{"compound": "ordered Zr0.5Ti0.5NI", "space_group": "Pmm2", "method": "hybrid DFT (HSE06)", "computed band gap Eg [eV]": 1.3}
{"compound": "BeZn2S2Se", "space_group": "Imm2", "method": "PBE0@PBE", "computed band gap Eg [eV]": 4.4}
{"compound": "Sc2Pb", "system": "(10-10) film, about 9 Å thick, with Y for the outermost Sc", "method": "DFT (PBE)", "computed band gap Eg [eV]": 0.0}
{"compound": "SrZn2Ag", "space_group": "P4/mmm", "method": "RPBE", "computed band gap Eg [eV]": 0.0}